Simulation summary

| Formula | Case | Theory | Remark | C_Q(⁶⁷Zn) [MHz] | Quadrupole asymmetry parameter η |
|---|---|---|---|---|---|
| InGaZnO4 quenched into the amorphous state at 270 K ps⁻¹ | Zn atom (bonded to 4 O; 2.46 Å from the defect) at an O vacancy (charge +2; the missing O was bonded to 1 In, 1 Ga and 2 Zn; nearest metals In at 2.2 Å, Ga at 2.4 Å, Zn at 2.4 Å, Zn at 2.5 Å and In at 3.6 Å) | r²SCAN | such values missed their lab check; a learned potential made the glass | 42.6 | 0.69 |